Calculated properties

zincblende CdS, Ni_Cd, μ_i = μ_i(pure element) for every species by r²SCAN with HSE06 band edges (remark: not checked against measurements) → defect formation energy at mid-gap 1.25 eV, thermodynamically stable charge state at E_F = E_VBM + E_g/2 0.00 e
LiPtGa2 intermetallic in Fm-3m, structure optimized with r2SCAN by LAK → Sharvin conductance per unit area through the (001) plane 0.734 ×10¹⁵ S/m², Sharvin conductance per unit area through the (110) plane 0.717 ×10¹⁵ S/m², Sharvin conductance per unit area through the (111) plane 0.754 ×10¹⁵ S/m²
α-cristobalite SiO2(101) slab with 4.9 single Si–OH groups per square nanometer of surface, reaction O-AlMe2* + NH2 → O-AlMe(CH2)* + NH3 (hydrogen abstraction by a radical; following O-H* + AlMe3 → O-AlMe2* + CH4; the grafted Al is bonded to one O and one OH of the surface), lateral cell size 1.63 nm² by HSE06-D3(BJ)//r²SCAN+rVV10 (remark: not checked against measurements; depends by tenths of an eV on whether the radical is hydrogen-bonded; depends on whether the radical takes a hydrogen bond) → activation energy from the adsorbed state 0.22 eV, E_TS relative to the separated reactants -0.10 eV, E_a,rev (from adsorbed products) 0.67 eV, overall kinetic barrier (largest E_later − E_earlier over all pairs of states, counting desorption) 0.34 eV
the gas-phase silylation MoO2Br2 + SiH2Cl2 → MoO2(SiHCl2)Br + HBr by PBE0-D3(BJ)//ωB97X-D3(BJ) (remark: not checked against measurements) → singlet TS enthalpy relative to isolated reactants (T = 298 K) 147.5 kJ/mol
gaseous Ga(GeH3)Cl2⁺, doublet, cation of: dichloro(germyl)gallium by ωB97X-D3(BJ) → vibrational zero-point energy 0.691 eV, lowest harmonic frequency 30 cm⁻¹, highest harmonic vibrational frequency 2274 cm⁻¹
gas-phase reaction Ru(EtCp)Et(CO)2 → Ru(EtCp)Et(CO) + CO by a collision-limit estimate on CCSD(T)//PBE0-D3(BJ) (remark: not checked against measurements) → upper bound on log10(k∞/s⁻¹) at 200 °C 2.5, upper bound on log10(k∞/s⁻¹) at 300 °C 5.2, upper bound on log10(k∞/s⁻¹) at 400 °C 7.0
zincblende SiC, B_i, +1 charge state, 1 × 10²⁰ defects per cm³, excluding phonon scattering by free carriers by PBEsol (partly with r²SCAN force constants) + T-matrix and Boltzmann transport (remark: the same calculation in r2SCAN missed its lab check on dopants that give free carriers; the defect's scattering is probably a little low; may not be converged in the phonon mesh; from a small supercell, whose images affect the defect strongly) → lattice thermal conductivity (LTC) at T = 200 K 476 W m⁻¹ K⁻¹, lattice thermal conductivity (LTC) at T = 400 K 213 W m⁻¹ K⁻¹, lattice thermal conductivity (LTC) at T = 600 K 142 W m⁻¹ K⁻¹
gas-phase AlH(CH3)2 + Si2Cl6 silylation product complex before separation into AlH(SiCl3)(CH3) and SiCl3CH3, singlet spin state by r²SCAN-D4//ωB97X-D3(BJ) (remark: not checked against measurements) → enthalpy at 298 K with respect to the infinitely separated reactants -74.2 kJ/mol
gas-phase reaction WCl5 + SiH3NHSiH3 → W(N(SiH3)2)Cl4 + HCl, second reactant: a molecular model of an imide bridge; surface modeled: silicon nitride by ωB97X-D3(BJ) → W-N distance (new bond, first product) 1.85 Å, W-N Mayer BO (bond formed, product 1) 1.31, Hirshfeld charge q(W) in the first product 0.56 e, r(H–Cl) for the bond formed in the second product 1.28 Å, MBO of the newly formed H–Cl bond in product 2 0.99
neutral Ni atom interacting with a neutral Kr atom in vacuum, most stable electronic state found within the spin-unrestricted approach by scalar-relativistic r²SCAN (remark: spin-contaminated, so the true ground state's may differ) → N↑ − N↓ at 2 Å separation 0.00
amorphous form of InGaZnO4, Zn atom (neighbours O at 1.91, 1.92, 1.96 and 2.14 Å; nearest metal In at 3.03 Å), defect-free, melt-quenched sample 1 by r²SCAN (remark: not checked against measurements; a learned potential made the glass) → Zn 1s XPS binding energy shift (initial-state approximation) referenced to the mean of all Zn sites in the defect-free film 0.48 eV
Nb2C (niobium carbide) in P-3m1, structure optimized with r2SCAN by GGA-PBEsol (remark: the lattice has imaginary phonons at 295 K in one or more functionals) → Sharvin conductance per unit area through the (0001) plane 0.378 ×10¹⁵ S/m², Sharvin conductance per unit area through the (10-10) plane 0.371 ×10¹⁵ S/m², Sharvin conductance per unit area through the (11-20) plane 0.367 ×10¹⁵ S/m², Sharvin conductance per unit area through the (10-11) plane 0.382 ×10¹⁵ S/m²
β-Si3N4 (0001) surface with NH2 and NH densities of 6.0 and 6.0 nm⁻², respectively, reaction N-AlMe(OiPr)* + NH3 → N-Al(NH2)(OiPr)* + CH4 (co-reactant's ligand exchange; following N-H* + AlMe2(OiPr) → N-AlMe(OiPr)* + CH4; the grafted Al is bonded to one N and two NH2 of the surface), lateral cell area of 1.50 nm² by transition-state theory on ωB97M-V//r²SCAN+rVV10 with a CCSD(T) cluster correction (remark: r2SCAN+rVV10 missed its lab check on barriers; a lower path may exist) → log₁₀ of the first-order rate constant for reaction from the adsorbed state, in s⁻¹, at 300 °C 1.4, log₁₀ of the first-order rate constant for reaction from the adsorbed state, in s⁻¹, at 400 °C 3.1
near-interface oxygen vacancy in a-HfO2/a-InGaZn4O7, a-InGaZn4O7 side, 2.9 Å from interface 2, local coordination 1 Ga + 3 Zn by HSE (remark: one site in one model; one charge is only metastable; the glass itself may hold the carrier; a lower structure may be missing; this method missed its lab check) → ε(+2/0) − E_VBM, a-HfO2 3.03 eV, depth of the (+2/0) defect level below the conduction band edge of amorphous HfO2 2.52 eV
CO adsorbed on Si(100)-(2×1) with one NH2 and one H per dimer, all NH2 on the same side of the row, molecularly adsorbed at 0.85 per nm² by ωB97M-V//r²SCAN+rVV10 (remark: not checked against measurements; at best metastable, as a reacted form is lower in r2SCAN+rVV10) → adsorption energy, defined as E(adsorbate/surface) − E(surface) − E(free adsorbate) -0.15 eV
vacancy-compensated Y-doped Pca2₁ ZrO2 (Y on 6.25% of cation sites, vacancies on 1.56% of O sites) with the dopants filling adjacent cation planes normal to b in turn, unstressed, Zr30Y2O63 simulation cell, uniform polarization switching through a tetragonal intermediate structure by r²SCAN (remark: the same calculation in r2SCAN+rVV10 missed its lab check; real films switch at far lower fields) → intrinsic coercive field from the maximum slope of the switching path, forward 7.8 MV/cm, intrinsic E_c from the steepest slope of the path (backward) 5.7 MV/cm
initially clean Cu(110) after adsorption of 16.7 S atoms per nm², A = 0.72 nm² per surface cell by r²SCAN+rVV10 (remark: a rebuilt layer, which a real surface needn't reach; from a provisional projection) → ⟨ICOHP⟩ of intact Cu–Cu back bonds, before modification, surface Cu sites taking up 1 added S -0.84 eV, back-bond strength as mean ICOHP after modification, intact Cu–Cu bonds of surface Cu bonded to 1 added S -0.82 eV
reactant complex (RC) of the protolysis RhCl(CO)2(g) + HI(g) → RhI(CO)2(g) + HCl(g), singlet spin state by ωB97X-D3(BJ) → Rh–Cl distance (bond broken in the reaction) 2.32 Å, rhodium-chlorine bond order from Mayer analysis for the bond that the reaction breaks 0.69, H–I distance (bond broken in the reaction) 1.62 Å, hydrogen-iodine bond order from Mayer analysis for the bond that the reaction breaks 0.93, distance between the Rh and I atoms that become bonded in the reaction 2.65 Å, MBO of the Rh–I bond that forms in the reaction 0.50
ZrN in Fm-3m, free-standing 0.69 nm thick (100) film, 3 atomic layers by RPBE on rescaled r²SCAN geometries (remark: not checked against measurements) → E − E_bulk per atom at 0 K 0.257 eV/atom, excess energy normalized by the nominal surface area at 0 K 1.16 J m-2
amorphous 5:1:6 indium-gallium-zinc oxide, nearest metal to an H on metal at interstitial H (charge -1) by LAK on r²SCAN geometries (remark: such values missed their lab check; a learned potential made the glass; some sites include a lasting rearrangement of the glass; most sites probably have a lower form) → absolute ⁶⁷Zn C_Q (mean of 9 sites where that metal is Zn) 20.4 MHz, smallest magnitude of C_Q = e²qQ/h for ⁶⁷Zn among 9 sites where the species is Zn 9.2 MHz, unsigned ⁶⁷Zn QCC (C_Q), max. over 9 Zn sites 29.9 MHz, ⁶⁷Zn NQCC (C_Q) magnitude scatter (1σ, N = 9 Zn sites) 7.6 MHz
clean W(110) surface, reaction AlMe2(OiPr) → AlC4H10O* + CH3* (AlMe2(OiPr) = isopropoxodimethylaluminium), at a gas pressure of 10 Pa, in a 1.13 nm² simulation cell by transition-state theory on optB88-vdW//r²SCAN+rVV10 (remark: r2SCAN+rVV10 missed its lab check on sticking probabilities; an unconfirmed saddle; with estimated vibrations) → common logarithm of the forward reaction rate coefficient (per second, from the adsorbed state) at 250 °C 12.8, log10 of the reverse rate constant in s⁻¹ at 250 °C 9.8, lg(r_f / s⁻¹) per site, reverse reaction excluded, T = 250 °C 4.3
solid Al(thf)Br3, molecular crystal, space group P21, an ordered model of a disordered crystal by rev-vdW-DF2 → average Al–Br bond length 2.298 Å, average Al–O bond length 1.846 Å, minimum intermolecular Br–H distance 2.87 Å, shortest intermolecular bromine–bromine contact distance 3.78 Å, minimum intermolecular Br–O distance 3.47 Å, minimum intermolecular Br–Al distance 4.12 Å
gadolinium- and silicon-doped Pca2_1 ZrO2 with the two dopants on 6.25% and 3.12% of the cation sites respectively and 1.56% of the O sites vacant for charge compensation, relaxed lattice parameters and positions (zero stress), one Zr29Gd2SiO63 SQS, no configurational averaging by GGA-PBEsol (remark: not checked against measurements) → mean optical dielectric constant 5.37
an isolated pair of neutral Te and Re atoms, lowest electronic state found, the interaction energy over the bare nuclei's repulsion by scalar-relativistic r²SCAN (remark: not checked against measurements) → screening function at r = 0.9 Å 0.00772, screening function at r = 1 Å 0.00547